First-principles data

Compound  Symmetry  Case  Functional  Remark  Result
CTa  Fm3̄m  Bi replacing C, rich limits from the elemental reference phases or the onset of spontaneous vacancy formation, neglecting secondary compound phases  PBEsol on r2SCAN geometries  not checked against measurements; may not be converged with the cell's size  solution energy (Ta-rich, Bi from bulk Bi) 9.76 eV; solution energy (C-rich, Bi from bulk Bi) 10.18 eV
ordered AlSb₀.₅As₀.₅  P4̄m2  P replacing Al, atomically ordered alloy, growth limit most favourable to defect formation, phosphorus and aluminum chemical potentials of -0.98 and -0.48 eV, respectively, measured from the elements  r2SCAN+rVV10 with HSE06 band edges  the defect may not keep this charge in a larger cell; not checked against measurements  formation energy with Fermi level at valence band top (charge -1) 4.65 eV
bare Al(111)  -  band of the symmetric Al-Mo stretch of Mo bonded to four Al, two Cl and O (mixed with the motion of the slab's own bonds; Mo-Cl stretch of Cl bonded to Mo; one mode per cell) at the reacting site after the step MoO2Cl2 → MoOCl2* + O*, 1.1 nm² cell  r2SCAN+rVV10  the product may have lower forms; less sure, as it couples to atoms that were held  share of the named motion in the band 47 %
amorphous In-Ga-Zn-O (In:Ga:Zn = 3:1:2)  -  O atom (bonded to 4 In; to 3 In without the defect; 2.63 Å from the defect) at an O vacancy with one H 2.0 Å away (charge -1; as H on metal; the missing O was bonded to 3 In; the metals nearest to the vacant site are In at 1.7 Å, In at 1.7 Å, In at 2.2 Å, Ga at 3.6 Å and Ga at 3.6 Å)  LAK on r2SCAN geometries  such values missed their lab check; a learned potential made the glass; metals trap two of the electrons, and in HSE06 such forms are almost never as stable as charge +1  quadrupole coupling C_Q of ¹⁷O 3.07 MHz
hexagonal CdS  -  interstitial Pt atom  G₀W₀@r2SCAN + r2SCAN+rVV10 relaxation energies  a lower state may be missing; spin-orbit coupling matters here, and is left out; less sure for a partly filled d or f shell; not converged with the cell's size; not checked against measurements  transition level above valence band (+2/+1) 0.72 eV; transition level above valence band (+1/0) 1.07 eV
diamond-cubic Ge  Fd3̄m  interstitial Cr atom, q = +1, 2S = 5, no scattering by free electrons or holes  HSE06 (partly with r2SCAN force constants) + T-matrix and Boltzmann transport  the same calculation in r2SCAN missed its lab check on dopants that give free carriers; leaves out scattering by the defect's spin or reorientation  lattice thermal conductivity at 300 K (1e17 defects/cm³) 66.4 W/(m K); lattice thermal conductivity at 300 K (1e18 defects/cm³) 66.0 W/(m K); lattice thermal conductivity at 300 K (1e19 defects/cm³) 62.1 W/(m K); lattice thermal conductivity at 300 K (1e20 defects/cm³) 46.1 W/(m K); lattice thermal conductivity at 300 K (1e21 defects/cm³) 23.0 W/(m K)
monoclinic Ga₂O₃  -  Zn–S defect pair (Zn_{Ga}–S_{O}), charge 0, spin 1/2, on the Ga site with 4 O at a mean 1.84 Å and the O site with 3 Ga at a mean 1.91 Å, about Cs symmetry, nucleus: Zn with 3 O at 1.87 to 1.89 Å and 1 S at 2.31 Å, part of the defect, 2.31 Å from the atom with the most spin  r2SCAN on HSE06 geometries  this charge is never the stable one; the isotropic part lacks core polarization  isotropic ⁶⁷Zn hyperfine coupling a -18.2 MHz; axial ⁶⁷Zn hyperfine coupling b (A∥ = a + 2b) 3.58 MHz
bare (100)-oriented copper surface  -  C atom (bonded to 2 H, C and S) of intact adsorbed EtSH, at a coverage of 0.99/nm²  r2SCAN+rVV10  -  bond length C-H 1.09 Å; bond length C-C 1.51 Å; bond length C-S 1.83 Å; height above the adsorbate-free surface's top heavy atom 3.2 Å
ferroelectric orthorhombic HfO₂  -  Y–Ta defect pair (Y_{Hf}–Ta_{Hf}), lowest-energy configuration for each charge state  HSE  not checked against measurements  transition level above valence band (0/-1) 4.81 eV; pressure coefficient of the transition level's height above the valence band (0/-1) 13 meV/GPa; pressure coefficient of the transition level's depth below the conduction band (0/-1) -5 meV/GPa
an extra Hf atom in amorphous Ru50Zr50  -  relaxed from the largest voids, mean over sites  RPBE on r2SCAN geometries  not checked against measurements; a learned potential made the glass  solution energy (against bulk Hf) -0.15 eV
cubic CdTe  -  Ir replacing Cd  DD-RSH-CAM  -  distance from the Ir atom to its nearest neighbour, Te (charge +2) 2.55 Å; displacement of the Ir atom from the lattice site (charge +2) 0.05 Å; distance from the Ir atom to its nearest neighbour, Te (charge 0) 2.66 Å; displacement of the Ir atom from the lattice site (charge 0) 0.06 Å; distance from the Ir atom to its nearest neighbour, Te (charge -1) 2.63 Å; displacement of the Ir atom from the lattice site (charge -1) 0.24 Å
TiSi2  Fddd  free-standing 0.43 nm diameter [001] nanowire, with a the shortest axis and c the longest, 9 atoms per repeat, as Ti3Si6  r²SCAN  this method missed its lab check on elements' work functions; partly reconstructed from the ideal cut; magnetic here, unlike the bulk, perhaps spuriously; counted from a Fermi level inside its gap  work function 4.23 eV
(CH₃)₃CN(ads) → CH₃C(CH₂)(CH₃)N(ads) + H(ads) on MoSi₂(112) (tetragonal, Si termination, N precoverage 7.3 nm⁻²)  -  slab cell with a surface area of 1.24 nm²  r2SCAN+rVV10//rev-vdW-DF2  the same calculation in rev-vdW-DF2 missed its lab check on clean surfaces' barriers; the surface itself rearranges; an adsorbed state may be short-lived; the layer has a lower arrangement that the search missed; may include a further rebuilding of the surface  activation barrier from the adsorbed reactant 1.77 eV
added carbon atom in amorphous Ru₃₇Ta₃₇N₂₆  -  in one cell, at the highest saddle of the easiest endless path, with nearby atoms Ru 1.86, Ru 1.87, Ta 2.10, Ru 2.18 Å away, without zero-point energy  PBEsol on rescaled r2SCAN geometries  not checked against measurements; an unconverged hop may be higher; for H in metallic glasses such barriers are mostly above the measured ones; a learned potential made the glass  activation energy of permeation (per atom, from diamond) 1.89 eV; activation energy of diffusion 2.24 eV
clean AlN(101̄0)  -  O atom (bonded to N, and to Al of the surface) of intact adsorbed N2O, at a coverage of 1.08/nm²  r2SCAN on r2SCAN+rVV10 geometries  -  Bader charge of O (ground state) -0.91 e; Bader charge of O (with the core hole, counting its charge) -0.52 e; adsorbate's gain of Bader electrons with the core hole (which overstates the charge transfer) 0.33
macedonite (O₃PbTi)  -  Ir replacing Ti, chemical potentials referenced to the elemental phases  rev-vdW-DF2 with HSE06 band edges  not checked against measurements  formation energy with Fermi level in mid gap 8.22 eV; most stable charge with Fermi level in mid gap -1 e
zero-bias junction of w-Al₀.₆₇Sc₀.₃₃N(0001) with Ti-terminated TiN(111) on both sides  -  thickness 8 cation planes, minority-cation zigzag chains, B1 TiN at the film's in-plane lattice, abrupt single-domain model, top electrode's interfacial metal atoms all swapped for Nb, P pointing down, away from the top interface  LDA on r2SCAN+rVV10 geometries  the same calculation in HSE06 missed its lab check; the electrode is strained by up to 5.6%  electron barrier (interface that the polarization points away from) 0.51 eV; electron barrier (interface that the polarization points toward) 1.43 eV; hole barrier (interface that the polarization points away from) 2.35 eV; hole barrier (interface that the polarization points toward) 1.43 eV
Ta4N5  I4/m  Mn on N's site, the lowest of the inequivalent sites  optB86b-vdW on r2SCAN geometries  not checked against measurements  solution energy (against bulk Mn and N2) 3.19 eV
indium gallium oxide (amorphous, 1 In per 2 Ga)  -  Ga atom (bonded to 5 O at 1.84 to 2.19 Å), quenched sample no. 7, free of defects  HSE06 on r2SCAN geometries  such values missed their lab check; a learned potential made the glass  quadrupole coupling C_Q of ⁷¹Ga 37.2 MHz
MoP  P6̄m2  vacancy-mediated migration of Na, substitutional on the Mo site, paired with V_Mo  r²SCAN  this method missed its lab check; a structure wasn't relaxed in its final electronic state  activation energy of diffusion at a fixed vacancy concentration 3.71 eV
InGaZnO4 (R3m) with Y on 11.1% of the Ga sites (1.4×10²¹ cm⁻³)  -  crystal with Ga and Zn in separate layers, periodic array of neutral dopants, at the undoped r2SCAN lattice, no spin-orbit coupling  r²SCAN  not checked against measurements  band velocity relative to the undoped band's (corrected for the array's band folding, conduction band, at the level that one electron per dopant would reach) 1; spectral weight kept by the unfolded band (conduction band, at the level that one electron per dopant would reach) 95 %; share of the band on Y (conduction band, at the level that one electron per dopant would reach) 1.1 %; share of the band on the replaced atom before doping (conduction band, at the level that one electron per dopant would reach) 1.8 %
migration of carbon in the plane of the coincidence interface between Cu(111) and the Ti-terminated (111) face of TiN  -  near-coincidence 4:3 cell, rotated through 30°, TiN layer under -2.4% and -2.4% in-plane strain  GGA-PBEsol  the same calculation in r2SCAN missed its lab check; an idealized interface  activation energy including any defect formation (along [-101]) 0.88 eV; activation energy including any defect formation (along [1-21]) 0.88 eV; activation energy in the easiest direction minus the bulk's -0.32 eV; activation energy in the easiest direction minus the bulk's, plus the segregation energy -2.51 eV
bare (110)-oriented molybdenum surface  -  intact adsorbed CH3, at a coverage of 0.89/nm²  r2SCAN on r2SCAN+rVV10 geometries  -  work function with the adsorbate 4.35 eV
reaction Ni(acac)2(g) + 1/2 Si2Cl6(g) + 9/2 H2(g) → NiSi(s) + 2 CH2CHCHCCH2(g) + 3 HCl(g) + 4 H2O(g)  -  acac: acetylacetonate  rev-vdW-DF2  this method missed its lab check, putting depositions too far uphill  electronic reaction energy 4.39 eV; reaction free energy with each gas at 1 bar (200 °C) 1.72 eV; reaction free energy with each gas at 1 bar (300 °C) 1.12 eV; reaction free energy with each gas at 1 bar (400 °C) 0.54 eV
tmeda adsorbed on Si-terminated NiSi2(111) precovered with 5.2 Cl per nm²  -  1.15 nm² cell, tmeda: tetramethylethylenediamine  r2SCAN+rVV10//rev-vdW-DF2  the same calculation in rev-vdW-DF2 missed its lab check on clean surfaces  adsorption energy (negative if bound) -1.58 eV; change in adsorption energy from the clean surface (positive if weaker) 0.15 eV
gallium zinc oxide (amorphous, 1 Ga per 2 Zn)  -  O atom (bonded to 1 Ga and 2 Zn; 2.56 Å from the defect) at interstitial H (charge -1; as H on metal; nearest metals Zn at 1.6 Å, Zn at 1.8 Å, Ga at 3.2 Å, Ga at 3.4 Å and Zn at 3.5 Å)  r²SCAN  not checked against measurements; a learned potential made the glass; usually not the lowest form at this charge; includes a lasting rearrangement of the glass; without the cell's charged background, about 0.2 eV higher per unit of positive charge; with the core hole its sign may differ  initial-state O 1s binding-energy shift (relative to its element's mean in the defect-free film) -0.08 eV; initial-state O 1s binding-energy shift (relative to the same atom without the defect) -0.18 eV
defect complex of an oxygen vacancy and an added nitrogen atom near the a-HfO₂/a-In₂O₃ heterointerface  -  distance from interface 1 into the amorphous HfO₂: 5.4 Å  HISS  one site in one model; a metastable level in HSE06; the defect moves or rebonds away from this site; includes a wider rearrangement of the stack; the same calculation in HSE06 missed its lab check  transition level above valence band of amorphous In2O3 (+2/+1) 2.11 eV
zinc-blende InP  F-43m  P on In's site next to P on In's site, charge -1, spin 1/2, about C1 symmetry, nucleus: In with 4 P at 2.55 to 2.58 Å, 4.41 Å from the atom with the most spin  HSE  this charge is never the stable one; the isotropic part lacks core polarization  principal ¹¹⁵In hyperfine value (smallest in size) 93.5 MHz; principal ¹¹⁵In hyperfine value (middle in size) 96.7 MHz; principal ¹¹⁵In hyperfine value (largest in size) 119 MHz
zinc-blende GaAs  F-43m  Se on As's site next to interstitial H, charge +1, spin 1/2, about C3v symmetry, nucleus: Se with 1 H at 1.76 Å and 3 Ga at 2.52 to 2.53 Å, part of the defect and with the most spin  DD-PBE0 on HSE06 geometries  this charge is never the stable one  net spin on the atom (in its Voronoi cell) 0.346 electrons
a single Ru adatom at an A step (with a square microfacet) of Hf(0001)  -  -  transition-state theory on RPBE with PBEsol's prefactor  the same calculation in r2SCAN+rVV10 missed its lab check on barriers; the slab's magnetism may be an artefact; the prefactor is assumed, and may be tenfold off  rate per path of descending the step by exchange (25 °C) 58 s⁻¹; rate per path of descending the step by exchange (100 °C) 8300 s⁻¹; rate per path of descending the step by exchange (250 °C) 2.4e+06 s⁻¹; rate per path of descending the step by exchange (400 °C) 5.6e+07 s⁻¹
BN  F4̄3m  interstitial Fe atom, +1 charge state with 1 unpaired e⁻  r²SCAN  -  distance from Fe to N (the 5th nearest N) 1.98 Å; distance from Fe to N (the 6th nearest N) 2.00 Å
H2 adsorbed on Si-terminated PtSi(011) (axes b < a < c) precovered with 5.1 CH3 per nm²  -  slab cell with a surface area of 1.58 nm²  rev-vdW-DF2  -  net Bader charge on the adsorbate 0.00 e; work function change on adsorption -0.01 eV; highest harmonic wavenumber of the adsorbate 4293 cm-1